DFT results

Within hybrid DFT (HSE06), Zr on C's site in C (Fd-3m) (charge -1, spin 1/2, about D2d symmetry, nucleus: C with 4 C at 1.53 to 1.55 Å, 4.38 Å from the atom with the most spin, mean of 8 alike) is found to have a carbon-13 contact hyperfine coupling of 7.86 MHz, a dipolar ¹³C hyperfine coupling constant T (A∥ = a$_{iso}$ + 2T) of 0.25 MHz, a Voronoi atomic spin population ρ of 0.002 electrons and a net s-electron spin within the atom's projector augmented-wave sphere of 0.001 electrons.

Si-site vanadium adjacent to Si on the C site in 4H-carborundum (4H polytype, charge 0, spin 1/2, on the quasi-cubic site of C and the quasi-cubic site of Si, about C1 symmetry, nucleus: C with 3 Si at 1.86 to 1.90 Å and 1 V at 1.90 Å, 1.9 Å from the atom with the most spin) was studied in r²SCAN on HSE06 geometries (remark: in a test radical the isotropic part was over 25% off the all-electron value), where its carbon-13 contact hyperfine coupling equals -19.0 MHz and its dipolar ¹³C hyperfine coupling constant T (A∥ = a$_{iso}$ + 2T) equals -1.98 MHz.